Simulation summary

Q: What does r2SCAN meta-GGA give for Na2Cr2USe6 [C2/m]?
A: The net magnetic moment is 0.73 μB per atom.

Task: estimate the r2SCAN meta-GGA result for Pu2Zn17 [R-3m].
Answer: net magnetic moment 0.00 μB per atom

Task: estimate the r2SCAN meta-GGA result for La3PtGe [Pnma].
Answer: net magnetic moment 0.15 μB per atom

Task: estimate the r2SCAN meta-GGA result for Sc5CoAu2 [Pbam].
Answer: net magnetic moment 0.00 μB per atom

Task: estimate the r2SCAN meta-GGA result for Zr3Mn8Al [P3m1].
Answer: net magnetic moment 0.00 μB per atom

Task: estimate the r2SCAN meta-GGA result for FePd4Au3 [P4/mmm].
Answer: net magnetic moment 0.51 μB per atom

Task: estimate the r2SCAN meta-GGA result for ScCoAs [P21/m].
Answer: net magnetic moment 0.29 μB per atom

Task: estimate the r2SCAN meta-GGA result for CaLaMgAg [P4mm].
Answer: net magnetic moment 0.07 μB per atom

Q: What does r²SCAN+rVV10 give for CsAgPuCl6 [P-31c]?
A: The net magnetic moment is 0.44 μB per atom.

Task: estimate the r2SCAN meta-GGA result for Mn2TiS4 [Imma].
Answer: net magnetic moment 0.00 μB per atom

Task: estimate the r2SCAN meta-GGA result for CaNbNi10 [Pmmm].
Answer: net magnetic moment 0.31 μB per atom

Task: estimate the r2SCAN meta-GGA result for NiAs-type CrSe [P63/mmc].
Answer: net magnetic moment 2.00 μB per atom

Q: What does r2SCAN meta-GGA give for Ce2Ni2Sn [Immm]?
A: The net magnetic moment is 0.40 μB per atom.

Task: estimate the r2SCAN meta-GGA result for BaNiScSe3 [C2/m].
Answer: net magnetic moment 0.00 μB per atom

Task: estimate the r2SCAN meta-GGA result for Ca2RuIrO6 [C2/m].
Answer: net magnetic moment 0.00 μB per atom

Task: estimate the r2SCAN meta-GGA result for Hf6MnCo5 [Cmmm].
Answer: net magnetic moment 0.35 μB per atom